PbCsClI<sub>2</sub> [Pmmm] was studied in DFT (PBEsol), where its mean electron mass equals 0.76 m_e.
Within r2SCAN meta-GGA, ZnSiN<sub>2</sub> [R-3m] (+1.8% [0001]/[11-20] shear strain) is found to have a mean electron mass of 0.40 m_e.
GeC [R-3m] (1.5 GPa) was studied in GLLB-SC (remark: doubtful), where its mean electron mass equals 0.36 m_e.
theta-Al2O3 [C2/m] was studied in r2SCAN meta-GGA, where its mean electron mass equals 0.40 m_e.
Within DFT (PBEsol), CdPbS<sub>2</sub> [R-3m] is found to have a mean electron mass of 0.23 m_e.
cristobalite-like GeSe<sub>2</sub> [I-42d] (-0.8% [100] uniaxial strain) was studied in DFT (PBEsol), where its mean electron mass equals 0.53 m_e.
Within r2SCAN meta-GGA, Na3AlP2 [C2/c] (-3% biaxial strain in the (001) plane) is found to have a mean electron mass of 0.50 m_e.
Within DFT (PBEsol), InScAl<sub>2</sub>N<sub>4</sub> [P2/m] (remark: doubtful) is found to have a mean electron mass of 0.54 m_e.
LuY<sub>2</sub>LaO<sub>6</sub> [Cm] (+0.75% biaxial strain parallel to (100)) was studied in DFT (PBE), where its mean electron mass equals 1.25 m_e.
Within PBE+D3(BJ), CuHFCl [R3m] is found to have a mean electron mass of 0.37 m_e.
cubic perovskite SnPbO<sub>3</sub> was studied in r2SCAN meta-GGA, where its mean electron mass equals 0.27 m_e.
MgSnO2 [Imma] was studied in PBE+D3(BJ), where its mean electron mass equals 0.29 m_e.
Within mBJ, Ag2TaNbO6 [R-3] is found to have a mean electron mass of 0.59 m_e.
Within DFT (PBEsol), InAlC<sub>3</sub>N<sub>6</sub> [R3c] (fixed InGaC<sub>3</sub>N<sub>6</sub> cell) is found to have a mean electron mass of 0.91 m_e.
Within DFT (PBE), HfZrO4 [Pc] (remark: doubtful: differences from other cells or methods may come from unequal k-meshes, smearings or other settings) is found to have a mean electron mass of 1.93 m_e.
ordered Hf<sub>0.25</sub>Zr<sub>0.75</sub>O<sub>2</sub> [Pm] was studied in DFT-LDA (remark: doubtful), where its mean electron mass equals 1.72 m_e.
Within DFT (PBE), MgZnO2 [P4/mmm] (+1% uniaxial strain along [100]) is found to have a mean electron mass of 0.25 m_e.
YGa3N4 [Pc] (on the lattice of InGa3N4) was studied in DFT (PBE), where its mean electron mass equals 0.22 m_e.
alpha-LiAlO2 [R-3m] was studied in PBE+D3(BJ), where its mean electron mass equals 0.51 m_e.
Within DFT (PBE), GeSi11 [Cm] (+1.2% biaxial strain in the (001) plane) is found to have a mean electron mass of 0.28 m_e.
Within DFT-LDA, SiCO<sub>4</sub> [Cmmm] is found to have a mean electron mass of 0.52 m_e.
HfSiO<sub>4</sub> [I-4m2] was studied in mBJ (remark: doubtful), where its mean electron mass equals 1.35 m_e.
Within PBE+D3(BJ), ordered Sn<sub>0.25</sub>Ge<sub>0.75</sub>O<sub>2</sub> [Immm] (+1.6% [010] uniaxial strain) is found to have a mean electron mass of 0.20 m_e.
Within WC, GaIn<sub>2</sub>ScN<sub>4</sub> [P3m1] (+1.2% biaxial strain parallel to (0001)) is found to have a mean electron mass of 0.13 m_e.
Within r2SCAN+D3(BJ), Na<sub>2</sub>O [Fm-3m] is found to have a mean electron mass of 0.37 m_e.
Within DFT (PBE), WHfO<sub>5</sub> [Pmn2<sub>1</sub>] (-2% biaxial strain parallel to (010)) is found to have a mean electron mass of 0.88 m_e.
Al<sub>2</sub>Sc<sub>5</sub>N<sub>7</sub> [R-3m] (uniaxially strained by +2% along [0001], zero transverse strain) was studied in DFT (PBE), where its mean electron mass equals 0.31 m_e.
Within DFT (PBEsol), Cu<sub>3</sub>Al<sub>2</sub>YO<sub>6</sub> [C2/m] is found to have a mean electron mass of 0.65 m_e.
Within DFT (PBE), AlGa<sub>5</sub>N<sub>6</sub> [Cm] (-1.2% [010] uniaxial strain) is found to have a mean electron mass of 0.19 m_e.
Within DFT-LDA, SnHf<sub>3</sub>O<sub>8</sub> [P-43m] (2.5 GPa) is found to have a mean electron mass of 0.87 m_e.
PbSnCaCl<sub>6</sub> [P312] was studied in WC, where its mean electron mass equals 0.79 m_e.
In the lab, TiO2 (anatase, I41/amd) shows an electron mass of 1 m_e (single crystal). Within GLLB-SC, TiO2-II [Pbcn] is found to have a mean electron mass of 2.10 m_e.